VZnO3 (space group Cmcm) | HISS | net magnetic moment μ: 0.20 μB/atom
Ni2Al (space group Fd-3m), on the lattice of Ni2In | HSE06 | net magnetic moment μ: 0.36 μB/atom
Fe2CuIO6 (space group R3) | vdW-DF2 | net magnetic moment μ: 0.00 μB/atom
Mn3Si (space group P4/mmm) | PBEsol | net magnetic moment μ: 0.00 μB/atom
OsNaF6 (space group R-3m) | HSE06 | net magnetic moment μ: 0.38 μB/atom
Al2PtIr2FeTi2 (space group P-4m2) | PBEsol | net magnetic moment μ: 0.02 μB/atom
VBaF6 (space group R-3m) | r2SCAN | net magnetic moment μ: 0.12 μB/atom
SnCr2MgO6 (space group R3) | AM05 | net magnetic moment μ: 0.60 μB/atom